detailed balance with unit sticking on rev-vdW-DF2 predicts that Al(CH3)2F adsorbed on Al-terminated γ-TiAl(110) (remark: this method missed its lab check on binding energies) has a desorption rate constant at 200 °C, log10(k/s⁻¹) of 4.0, a desorption rate constant at 300 °C, log10(k/s⁻¹) of 6.4 and a desorption rate constant at 400 °C, log10(k/s⁻¹) of 8.1.

r²SCAN+rVV10 gives the reaction B-N + NH3 → B-NH2 + H-N of one molecule with one B-N bond in amorphous SiBCN with 8 at.% H (Si₂₈B₂₄N₅₄C₈H₁₀ model) (at one 1.58 Å bond picked as typical, with the attacked B bonded to 3 N, and the leaving N to 3 B and 1 Si at angles of 103°, 106° and 136° to the bond) (remark: barely checked against measurements; the glass is a bond-switching model; other bonds change too; this glass's gap and easiest reactions may be those of defects; probably about 0.2 eV too low, to judge by coupled cluster on molecules; includes the molecule's move from another atom, where it may react more easily) an activation energy Ea from the lowest-energy pre-reaction state at the bond of 2.14 eV.

r²SCAN+rVV10 gives a shorted capacitor of polar (Pca21) Hf0.5Zr0.5O2 (001) between CoSi2(110) electrodes (8 cation planes thick, ordered alloy, fluorite-type CoSi2 strained to fit the film, abrupt single-domain model, polarization counted from cubic fluorite) (remark: not checked against measurements) a lower principal misfit strain in the electrode fitted to the film (+ tensile, − compressive) of -1.2 % and a maximum in-plane principal strain applied to the electrode to match the film (positive for tension) of 0.6 %.

harmonic transition-state theory on optB88-vdW//rev-vdW-DF2 gives acetylacetone dissociation (Hacac* → acac* + H*) on Co(0001) (Hacac: acetylacetone (enol), acac: acetylacetonate) (remark: the same calculation in rev-vdW-DF2 missed its lab check on barriers) a log10 of the forward rate constant in s⁻¹ at 200 °C of 7.5, a log10 of the forward rate constant in s⁻¹ at 300 °C of 8.6, a log10 of the forward rate constant in s⁻¹ at 400 °C of 9.3, a log₁₀(k_−1/s⁻¹), reverse step, per site with θ = 1 for each reacting adsorbate, T = 300 °C of 2.0 and a log10 of the reaction probability per gas-surface collision at 300 °C of -0.9.

r2SCAN gives the intrinsic stacking fault on the (111) plane of an fcc Cu₀.₉₁₇In₀.₀₈₃ random solid solution (without segregation) (remark: this method missed its lab check) a fault energy γ of 7.9 mJ/m².

scalar-relativistic ωB97M-V predicts that a pair of neutral B and Co atoms in vacuum (lowest electronic state found, relative to the separate atoms) (remark: not checked against measurements) has an E_int at R = 0.35 Å of 770.8 eV, an E_int at R = 0.4 Å of 550.0 eV, an E_int at R = 0.45 Å of 401.9 eV, an E_int at R = 0.5 Å of 295.7 eV, an E_int at R = 0.6 Å of 159.6 eV and an E_int at R = 0.7 Å of 86.16 eV.

HISS predicts that the +2 charge state of a peroxide created by self-trapping of holes in a-In-Ga-O (In-to-Ga ratio of 2 to 1) (on atoms within a few Å of an O site at the top of the valence band, originally bonded to In at 2.14 Å, In at 2.19 Å, In at 2.20 Å, In at 2.27 Å) (remark: a learned potential made the glass; not checked against measurements, and a related check on crystals missed; a single hole may be bound too weakly; one site in one model) has an effective U parameter (correlation energy) of -0.85 eV.

RPBE//r²SCAN+rVV10 gives the etch step *NiF + *F → NiF2(g) (the Ni is an adatom, and takes F from the terrace) on F-covered NiAl(110) (4.3 F/nm² on the terrace) (0.92 nm² cell) (remark: not checked against measurements) a surface reaction energy before product desorption of -0.12 eV and a reaction energy to the most stable adsorbed product state found of 0.01 eV.